Simulation summary

Compound & Symmetry & Case & Method & Remark & Result \\
\hline
the reaction Mo(OH)* → MoO* + H* on Si-terminated hexagonal MoSi2(10-11) & - & - & optB88-vdW//rev-vdW-DF2 & this method puts whole depositions too far uphill & reaction energy with each species adsorbed separately -0.52 eV \\
aqueous conversion of [In(C4H5O6)(H2O)5]²⁺ (octahedral, singlet, ligand bound by 1 carboxyl O, protonated at alcohol O ×2 and carboxyl O) to [In(C4H5O6)(H2O)4]²⁺ (octahedral, singlet, ligand bound by 1 alcohol OH and 1 carboxyl O, protonated at alcohol O, carboxyl O and coordinated alcohol O) & - & balanced by liquid water; ligand, in any protonation state: L-tartrate & PBE0-D3(BJ)/SMD//B3LYP-D4 with no outer waters & not checked against measurements & standard ΔG at 25 °C 1.0 kJ/mol \\
gas-phase dissociation Si(OMe)3(O2CH) → Si(OMe)2(O2CH) + OCH3 & - & - & B2GP-PLYP-D3(BJ)//ωB97X-D3(BJ) & not checked against measurements & D_0 5.06 eV \\
CH$_2$(a) → CH(a) + H(a) on the Mo(111) facet & - & - & r²SCAN+rVV10//rev-vdW-DF2 & not checked against measurements & reaction energy with each species adsorbed separately -0.56 eV \\
interstitial oxygen at an asymmetric 86° grain boundary in hexagonal close-packed ruthenium, boundary planes (8 -9 1 5)/(4 -3 -1 -15) & - & site ranked 136 of 143 by stability with a machine-learned interatomic potential (1 = most stable), 0.97 solute atoms/nm² & RPBE & not checked against measurements & E$_{seg}$ relative to the most stable site in bulk Ru (negative if bound) -0.13 eV \\
neutral Ti atom interacting with a neutral I atom in vacuum & - & lowest-lying state found, central collision (b = 0), energy in the centre-of-mass frame & scalar-relativistic LDA & not checked against measurements & turning-point distance for a collision energy of 1 eV 1.884 angstrom; turning-point distance for a collision energy of 3 eV 1.812 angstrom; turning-point distance for a collision energy of 10 eV 1.653 angstrom; turning-point distance for a collision energy of 30 eV 1.431 angstrom; turning-point distance for a collision energy of 100 eV 1.137 angstrom; turning-point distance for a collision energy of 300 eV 0.866 angstrom \\
interstitial H atom in the vicinity of the a-HfO$_2$/a-SiO$_2$ interface & - & on the a-SiO$_2$ side, 2.3 Å from interface 2, bonds: 1 O at charge +1, 1 Si at charge -1, Fermi level at the valence band maximum of a-HfO$_2$, chemical potential from H$_2$ molecules & DFT (r2SCAN) & one site in one model; its depth differs with its charge; not checked against measurements & defect formation energy E$_f$ for q = +1 -2.64 eV \\
amorphous SiO$_2$ slab bearing 4.1 surface Si-CH$_3$ groups per nm² & - & Mo(CO)6 adsorbed, 1.45 nm² supercell & transition-state theory on ωB97M-V//r²SCAN+rVV10 & not checked against measurements; one patch of a glass that a learned potential made; the slab may have a lower form & Arrhenius E$_{des}$ for intact molecular desorption at 250 °C 0.48 eV; log10 of the rate constant for non-dissociative desorption in s⁻¹ at 150 °C 11.0; log10 of the rate constant for non-dissociative desorption in s⁻¹ at 250 °C 12.1; log10 of the rate constant for non-dissociative desorption in s⁻¹ at 350 °C 12.8 \\
an isolated pair of neutral Mg and Co atoms & - & lowest electronic state found, head-on collision, by centre-of-mass energy & scalar-relativistic MP2 & not checked against measurements; far from CCSD(T), as second order isn't enough & turning-point distance for a collision energy of 1 eV 1.729 angstrom; turning-point distance for a collision energy of 3 eV 1.656 angstrom; turning-point distance for a collision energy of 10 eV 1.359 angstrom \\
(0001) surface of β-Si$_3$N$_4$ covered by 6.0 NH$_2$ and 6.0 NH per nm² & - & reaction N-H* + Si2Cl6 → N-SiCl3* + SiHCl3 (first ligand exchange; SiCl3 = trichlorosilyl), 1.50 nm² surface cell & transition-state theory on ωB97M-V//r²SCAN+rVV10 & r2SCAN+rVV10 missed its lab check on barriers; a higher saddle may lie on the way & decadic logarithm of the rate per available site in 1/s, from the gas phase over the barrier, at 1 Torr and 100 °C -3.6; decadic logarithm of the rate per available site in 1/s, from the gas phase over the barrier, at 1 Torr and 200 °C -2.9; decadic logarithm of the rate per available site in 1/s, from the gas phase over the barrier, at 1 Torr and 300 °C -2.4; decadic logarithm of the rate per available site in 1/s, from the gas phase over the barrier, at 1 Torr and 400 °C -2.0 \\
Si & Fd-3m & interstitial tungsten atom at a pure-edge Lomer dislocation, Burgers vector 1/2⟨110⟩, line along ⟨110⟩, glide plane (001), core structure: 5/7 ring, one defect per 15.4 Å of line & DFT (r2SCAN) & this method missed its lab check; the crystal between the cell's cores is strongly sheared & E$_b$ to the dislocation (q = 0, E$_b$ > 0 attractive) 1.06 eV \\
HfCp(NMe2)3 adsorbed on amorphous HfO2 with 6.7 OH per nm² & - & coverage 0.84 per nm², reacted: split into HfC9H17N2 (on O) and C2H7N (with H from the surface, unbound), 1 Hf-N bond opened & RPBE-D3//r²SCAN+rVV10 & not checked against measurements; one small patch, and a learned potential made the glass; other products may be lower & energy change on reactive adsorption of the gas-phase molecule (negative if exothermic) -1.96 eV \\